{"formula": "copper", "sg": "Fm-3m, No. 225", "case": "Ni_Cu + H_i defect complex, 108-site cell, d_pair = 3.99 Å, 1 host neighbor in common, CN(H–Cu) = 6", "xc": "r2SCAN", "change in total relaxation volume on association of the two defects [Å³]": 0.1, "largest displacement among the host lattice atoms [Å]": 0.05, "net Bader charge of nickel [e]": -0.06, "d_min(Ni-Cu) [Å]": 2.49, "distance of the nickel atom from its nominal lattice position [Å]": 0.00, "net Bader charge of hydrogen [e]": -0.28}
{"formula": "Mo", "sg": "Im-3m", "case": "Cu-B pair (Cu on Mo's site and interstitial B), 108-site supercell, 2.05 Å apart, sharing 2 host neighbours, B beside 4 Mo", "xc": "r2SCAN", "change in total relaxation volume on association of the two defects [Å³]": 0.0, "largest displacement among the host lattice atoms [Å]": 0.39, "net Bader charge of copper [e]": -0.26, "d_min(Cu-Mo) [Å]": 2.70, "distance of the copper atom from its nominal lattice position [Å]": 0.06, "net Bader charge of boron [e]": -0.82}